Computed values

- tetragonal Al2CoW (space group P4/mmm): SCAN (remark: doubtful: it includes the strain energy of another functional's geometry) formation energy -0.30 eV/atom
- monoclinic GeHfN8Si4 (space group Pm), +2.4% biaxial strain in the (001) plane: PBE hole mass (harmonic mean over directions) 1.207 m_e
- monoclinic ordered Hf0.5Ti0.5O2 (space group Pc), +1% uniaxial strain along [100]: PBE energy relative to the unstrained cell 0.810 meV/atom, uniaxial stress, positive in tension 2.566 GPa
- tetragonal ordered W0.75Mo0.25O3 (space group P4/mmm): PBEsol (remark: doubtful: the gap is so narrow that the bands may be inverted) hole mass (harmonic mean over directions) 1.738 m_e